With HSE06, we obtain for the (100) face of Tc$_{2}$P$_{3}$ (C2/m) (t$_{film}$ = 15.3 Å) a density of electronic states g(E) within roughly 0.2 eV on either side of the Fermi level of 0.299 states/eV per atom.
With PBEsol, we obtain for the (010) face of ScLaC (Pmmn) (t$_{film}$ = 9.2 Å) a density of electronic states g(E) within roughly 0.2 eV on either side of the Fermi level of 1.008 states/eV per atom.
Calculations on the (11-20) surface of TiCuAl2 (R-3m) (7.1 Å film) with r²SCAN+D3(BJ) yield a density of electronic states g(E) within roughly 0.2 eV on either side of the Fermi level of 0.737 states/eV per atom.
Calculations on the (10-10) surface of Mg2Tl (P-62m) (14.1 Å film) with HSEsol (remark: doubtful) yield a density of electronic states g(E) within roughly 0.2 eV on either side of the Fermi level of 0.264 states/eV per atom.
With PBEsol, we obtain for the (11$\bar{2}$0) face of Ga$_{2}$NbZr$_{3}$C$_{2}$ (P3m1) (t$_{film}$ = 8.1 Å) a density of electronic states g(E) within roughly 0.2 eV on either side of the Fermi level of 0.628 states/eV per atom.
With vdW-DF3-opt2, we obtain for MoPd3 (I4/mmm) a density of electronic states g(E) within roughly 0.2 eV on either side of the Fermi level of 0.776 states/eV per atom and a ⟨v$_{F}$⟩ of 3.730 10⁵ m/s.
Calculations on the (110) face of ZnAgZr$_{4}$ (P4/mmm) (t$_{film}$ = 9.2 Å) with PBEsol yield a density of electronic states g(E) within roughly 0.2 eV on either side of the Fermi level of 1.224 states/eV per atom.
Calculations on ordered YP$_{0.8}$Sb$_{0.2}$ (R$\bar{3}$m) with r2SCAN yield a density of electronic states g(E) within roughly 0.2 eV on either side of the Fermi level of 0.136 states/eV per atom.
With PBEsol, we obtain for the (010) face of WAs$_{2}$ (C2/m) (t$_{film}$ = 6.6 Å) a density of electronic states g(E) within roughly 0.2 eV on either side of the Fermi level of 0.562 states/eV per atom.
Calculations on Ni$_{6}$SiS$_{2}$ (I4mm) with r²SCAN+rVV10 yield a density of electronic states g(E) within roughly 0.2 eV on either side of the Fermi level of 0.564 states/eV per atom.
Calculations on the (11$\bar{2}$0) face of BiSnCuAu (P3m1) (t$_{film}$ = 4.4 Å) with r2SCAN yield a density of electronic states g(E) within roughly 0.2 eV on either side of the Fermi level of 0.472 states/eV per atom.
Calculations on a (110) film of LaYAgCu (about 8 Å thick, with Au for the outermost Ag) with MS1 yield a density of electronic states g(E) within roughly 0.2 eV on either side of the Fermi level of 0.804 states/eV per atom.
With r²SCAN+rVV10, we obtain for the (10-10) surface of Rh5Co (P-3m1) (9.2 Å film) a density of electronic states g(E) within roughly 0.2 eV on either side of the Fermi level of 1.375 states/eV per atom, a near-E$_{F}$ spin polarization of -11.99 % and a maximum atom-resolved spin moment of 2.217 Bohr magnetons.
With PBEsol, we obtain for the (11$\bar{2}$0) face of Cu$_{4}$Ag$_{3}$ (R$\bar{3}$m) (t$_{film}$ = 4.1 Å) (remark: doubtful: the k-mesh, or the interpolation on it, may be too coarse) a density of electronic states g(E) within roughly 0.2 eV on either side of the Fermi level of 0.269 states/eV per atom.
Calculations on the (010) face of NiRhNb (Amm2) (t$_{film}$ = 3.6 Å) with r2SCAN yield a density of electronic states g(E) within roughly 0.2 eV on either side of the Fermi level of 0.797 states/eV per atom.
Calculations on Zr4TiIn5 (P4/mmm) with r2SCAN yield a density of electronic states g(E) within roughly 0.2 eV on either side of the Fermi level of 0.625 states/eV per atom.
With HSE06, we obtain for the (010) surface of V9Cu (Cmmm) (4.0 Å film) a density of electronic states g(E) within roughly 0.2 eV on either side of the Fermi level of 0.983 states/eV per atom.
With PBEsol, we obtain for the (101) surface of NiAu4Cu5 (P4/mmm) (11.0 Å film) (remark: doubtful) a density of electronic states g(E) within roughly 0.2 eV on either side of the Fermi level of 0.527 states/eV per atom.
Calculations on the (10$\bar{1}$0) face of Al$_{6}$MnSi$_{2}$ (P$\bar{6}$2m) (t$_{film}$ = 11.8 Å) with HSE06 (remark: doubtful) yield a density of electronic states g(E) within roughly 0.2 eV on either side of the Fermi level of 0.234 states/eV per atom.
Calculations on the (11$\bar{2}$0) face of Hf$_{4}$C$_{2}$SbAs (P$\bar{6}$m2) (t$_{film}$ = 6.7 Å) with r2SCAN yield a density of electronic states g(E) within roughly 0.2 eV on either side of the Fermi level of 0.505 states/eV per atom.
With PBEsol, we obtain for the (001) surface of Rh4InSn6 (I-42m) (9.7 Å film) (remark: doubtful) a density of electronic states g(E) within roughly 0.2 eV on either side of the Fermi level of 0.453 states/eV per atom.
With HSE06, we obtain for the (100) surface of SrPdMnGe2 (I-4m2) (8.5 Å film) a density of electronic states g(E) within roughly 0.2 eV on either side of the Fermi level of 0.340 states/eV per atom, a near-E$_{F}$ spin polarization of 30.47 % and a maximum atom-resolved spin moment of 4.058 Bohr magnetons.
With PBEsol, we obtain for a (10-10) film of Ti6CuTe2 (about 12 Å thick (on the ordered crystal's own axes), with Hf for the outermost Ti) a density of electronic states g(E) within roughly 0.2 eV on either side of the Fermi level of 1.055 states/eV per atom, a near-E$_{F}$ spin polarization of 2.35 % and a maximum atom-resolved spin moment of 0.396 Bohr magnetons.
With PBEsol, we obtain for a film, in (100) orientation, of AlSc$_{2}$N$_{3}$ (t$_{film}$ ≈ 11 Å, surface ∥ parent {211}_cubic, outermost Sc → In) a density of electronic states g(E) within roughly 0.2 eV on either side of the Fermi level of 0.442 states/eV per atom.